First-principles data

MACE-MPA-0 (machine-learned potential) gives KLuO2 in P63/mmc, #194 (remark: without LO-TO splitting) a highest zone-center phonon of 518 cm⁻¹. DFT-HSE06 gives CoReAs2 in P63/mmc, #194 (remark: without LO-TO splitting) a highest zone-center phonon of 284 cm⁻¹. HSE06+D3(BJ) gives C4H5N3Te in P-1 (remark: without LO-TO splitting) a highest zone-center phonon of 3413 cm⁻¹. DFT (LDA) gives AlB2-type chromium diboride ((0001) in-plane biaxial strain of +1.5%) (remark: without LO-TO splitting) a highest zone-center phonon of 894 cm⁻¹. DFT-r2SCAN gives LiTaTe2 in P63/mmc, #194 (remark: without LO-TO splitting) a highest zone-center phonon of 343 cm⁻¹. DFT-PBEsol gives Ba2PtCu in P21/m, #11 (remark: without LO-TO splitting) a highest zone-center phonon of 145 cm⁻¹. PET-OMAD-S+D3(BJ) (machine-learned potential) predicts that Na4CdAs2 in R-3m, #166 (remark: without LO-TO splitting) has a highest zone-center phonon of 274 cm⁻¹. DFT-PBEsol gives Ba2CN2H2 in P-3m1, #164 (remark: without LO-TO splitting) a highest zone-center phonon of 2053 cm⁻¹. DFT-PBEsol predicts that Na2PdF3Cl in Amm2, #38 (remark: without LO-TO splitting) has a highest zone-center phonon of 521 cm⁻¹. MACE-MPA-0 (machine-learned potential) gives Ti2PdAuGa4 in Amm2, #38 (remark: doubtful: it relaxed to a cell whose proportions differ from the given one's by over 8%; without LO-TO splitting) a highest zone-center phonon of 213 cm⁻¹. PET-OMat-S (machine-learned potential) predicts that Mg2Cd4Se5S in P1, #1 (remark: without LO-TO splitting) has a highest zone-center phonon of 305 cm⁻¹. DFT-PBEsol gives BeZn3S2Se2 in R3m, #160 (remark: without LO-TO splitting) a highest zone-center phonon of 582 cm⁻¹. PET-OMAD-S (machine-learned potential) predicts that In8Ge3 in C2/m, #12 (remark: doubtful: it relaxed to a cell whose proportions differ from the given one's by over 8%; without LO-TO splitting) has a highest zone-center phonon of 122 cm⁻¹. PET-MAD-S 1.6 (machine-learned potential) gives FrKGaAgCl6 in F-43m, #216 (remark: without LO-TO splitting) a highest zone-center phonon of 281 cm⁻¹. SevenNet-0+D3(BJ) (machine-learned potential) gives C5H5NO3 in Pnma, #62 (under an applied pressure of 1 GPa) (remark: without LO-TO splitting) a highest zone-center phonon of 3284 cm⁻¹. DFT-PBEsol predicts that CsNaZn2P2 in P4mm (remark: without LO-TO splitting) has a highest zone-center phonon of 298 cm⁻¹. EAM (force field) gives PtPd2Cu6 in C2/m, #12 (remark: without LO-TO splitting) a highest zone-center phonon of 243 cm⁻¹. PET-OMat-S (machine-learned potential) gives BaBiSeS in R3m, #160 (remark: without LO-TO splitting) a highest zone-center phonon of 185 cm⁻¹. MACE-MPA-0 (machine-learned potential) predicts that Co3NiCu2 in Amm2 (remark: without LO-TO splitting) has a highest zone-center phonon of 245 cm⁻¹. DFT-PBEsol predicts that HfFeIr2 in P4/mmm, #123 (remark: without LO-TO splitting) has a highest zone-center phonon of 226 cm⁻¹. SevenNet-l3i5 (machine-learned potential) gives MgP2 in Cmce, #64 (remark: without LO-TO splitting) a highest zone-center phonon of 445 cm⁻¹. MACE-MPA-0 (machine-learned potential) predicts that Ba4AsI5 in Immm (remark: without LO-TO splitting) has a highest zone-center phonon of 114 cm⁻¹. rVV10 gives C8H10 in Pbca, #61 (remark: without LO-TO splitting) a highest zone-center phonon of 3343 cm⁻¹. PET-OMAD-S (machine-learned potential) gives Sr3PtAl2InSb2 in Amm2, #38 (remark: without LO-TO splitting) a highest zone-center phonon of 289 cm⁻¹. PET-MAD-S 1.6 (machine-learned potential) predicts that AlB4Sb3As2 in R3m, #160 (remark: without LO-TO splitting) has a highest zone-center phonon of 657 cm⁻¹. r²SCAN+D3(BJ) predicts that gray selenium (uniaxial strain ε = +1.5% along [11-20]) (remark: without LO-TO splitting) has a highest zone-center phonon of 236 cm⁻¹. Experimentally, unstrained Se (trigonal, P3121) has a highest zone-centre phonon of 237 cm⁻¹ (A1 Raman). DFT-PBEsol gives TaMoCo3Ni3 in Amm2, #38 (remark: without LO-TO splitting) a highest zone-center phonon of 294 cm⁻¹. SevenNet-l3i5 (machine-learned potential) predicts that BaHfS4 in C2/c (remark: without LO-TO splitting) has a highest zone-center phonon of 492 cm⁻¹. PET-MAD-S 1.6 (machine-learned potential) predicts that B4AlP3Sb2 in Imm2, #44 (remark: without LO-TO splitting) has a highest zone-center phonon of 742 cm⁻¹. PET-OMat-S (machine-learned potential) predicts that TiNb2Si2 in P4/mbm, #127 (remark: without LO-TO splitting) has a highest zone-center phonon of 464 cm⁻¹. PET-MAD-S 1.6 (machine-learned potential) gives CsSbH in C2/m (remark: without LO-TO splitting) a highest zone-center phonon of 1790 cm⁻¹. MACE-MPA-0 (machine-learned potential) gives PdCo2Sn4 in C2/m, #12 (remark: without LO-TO splitting) a highest zone-center phonon of 213 cm⁻¹.